DFT results

O/Rh(100) (fcc Rh) at 14.7 O atoms/nm² after random deposition and annealing, mean of 2 samples, 116 Å² surface cell / r²SCAN / avg. Rh-O bond length, deposit–substrate 1.96 Å